Computed values

[PBEsol on HSE06 geometries] AsGa, platinum interstitial (Pt_i), charge +1, spin 1/2, about C1 symmetry, nucleus: As with 4 Ga at 2.45 to 2.46 Å, 3.77 Å from the atom with the most spin (remark: rough, as it's sensitive to the k-mesh): ⁷⁵As NQCC = 7.09 MHz